Calculated properties

La<sub>2</sub>NiZnO<sub>6</sub> (lanthanum nickel zinc oxide) (R-3), (11-20)-oriented surface, 5.5 Å thick film by DFT-r2SCAN => electron affinity χ 5.8 eV